Calculated properties

1. YCuO3 [Pbcm]: r2SCAN onset of strong absorption (10 per μm) 1.676 eV, reflectance at 589 nm 35.69 %, refractive index at 589 nm 2.885, extinction coefficient at 589 nm 1.689, refractive index at 193 nm 1.964, extinction coefficient at 193 nm 0.433
2. Rb2SnH5F [I4mm, #107], +2.25% uniaxial strain along [100], other dimensions held: DD-r2SCANH onset of strong absorption (10 per μm) 7.008 eV, reflectance at 589 nm 5.241 %, refractive index at 589 nm 1.594, extinction coefficient at 589 nm 0.000, refractive index at 193 nm 1.902, extinction coefficient at 193 nm 0.063
3. ZnTe (zinc telluride) [P4_2/mnm, #136]: mTASK onset of strong absorption (10 per μm) 3.522 eV, reflectance at 589 nm 19.57 %, refractive index at 589 nm 2.587, extinction coefficient at 589 nm 0.000, refractive index at 193 nm 2.428, extinction coefficient at 193 nm 1.586 [experiment: ZnTe (F-43m): refractive index 2.98 (at 632 nm)]
4. titanium cobalt iridium antimonide Ti4Co3IrSb4 [P-43m, #215]: r2SCAN onset of strong absorption (10 per μm) 1.847 eV, reflectance at 589 nm 59.27 %, refractive index at 193 nm 1.672, extinction coefficient at 193 nm 2.105
5. γ-Si3N4 [Fd-3m], +3% biaxial strain in the (111) plane, other dimensions held: TM onset of strong absorption (10 per μm) 5.398 eV, reflectance at 589 nm 16.76 %, refractive index at 589 nm 2.386, extinction coefficient at 589 nm 0.000, refractive index at 193 nm 3.174, extinction coefficient at 193 nm 0.534 [experiment: unstrained Si3N4 (amorphous): refractive index 2.05 (298 K)]
6. HP-clinoenstatite magnesium metasilicate, +1% biaxial strain in the (100) plane: revTPSS onset of strong absorption (10 per μm) 6.487 eV, reflectance at 589 nm 6.993 %, refractive index at 589 nm 1.719, extinction coefficient at 589 nm 0.000, refractive index at 193 nm 1.980, extinction coefficient at 193 nm 0.150 [experiment: unstrained MgSiO3 (clinoenstatite, P21/c): refractive index 1.654 (at 589 nm)]
7. B2 strontium telluride, at 1 GPa: r2SCAN onset of strong absorption (10 per μm) 2.238 eV, reflectance at 589 nm 28.58 %, refractive index at 589 nm 3.265, extinction coefficient at 589 nm 0.308, refractive index at 193 nm 1.722, extinction coefficient at 193 nm 1.902 [experiment: SrTe (Fm-3m) at ambient pressure: refractive index 2.408 (at 589 nm)]
8. HfSn4S4Se6 [P3m1, #156], -1% biaxial strain in the (0001) plane: rev-vdW-DF2 onset of strong absorption (10 per μm) 1.685 eV, reflectance at 589 nm 38.87 %, refractive index at 589 nm 3.993, extinction coefficient at 589 nm 1.096, refractive index at 193 nm 1.493, extinction coefficient at 193 nm 2.427
9. Bi3GaS3Te3 [Pm, #6], +2.4% biaxial strain in the (001) plane: evGW0@r2SCAN onset of strong absorption (10 per μm) 2.123 eV, reflectance at 589 nm 42.05 %, refractive index at 589 nm 4.644, extinction coefficient at 589 nm 0.446, refractive index at 193 nm 0.919, extinction coefficient at 193 nm 1.796
10. chalcopyrite MgSiP2 [I-42d], -0.5% uniaxial strain along [100]: DD-PBE0 onset of strong absorption (10 per μm) 3.367 eV, reflectance at 589 nm 25.50 %, refractive index at 589 nm 3.040, extinction coefficient at 589 nm 0.000, refractive index at 193 nm 1.911, extinction coefficient at 193 nm 2.658
11. magnesium cadmium zinc oxide MgCd2Zn2O5 [I-4m2, #119], +0.8% biaxial strain in the (001) plane: r2SCAN onset of strong absorption (10 per μm) 2.617 eV, reflectance at 589 nm 12.95 %, refractive index at 589 nm 2.040, extinction coefficient at 589 nm 0.363, refractive index at 193 nm 1.915, extinction coefficient at 193 nm 0.561
12. wadsleyite (Mg2SiO4) [Imma]: r2SCANh onset of strong absorption (10 per μm) 7.936 eV, reflectance at 589 nm 5.853 %, refractive index at 589 nm 1.638, extinction coefficient at 589 nm 0.000, refractive index at 193 nm 1.811, extinction coefficient at 193 nm 0.002 [experiment: refractive index 1.702 (β, polycrystal, at 589 nm, mean index, very fine-grained pseudo-isotropic sample)]